DFT results

With r²SCAN+rVV10, we obtain for a single Ir adatom at a close-packed step of Mo(110) (remark: the slab's magnetism may be an artefact) a minimum Mo distance at the step's foot of 2.44 angstrom, a q_Bader at the step foot of -1.01 e and a Hirshfeld spin moment, absolute value, at the step's foot of 0.00 μB.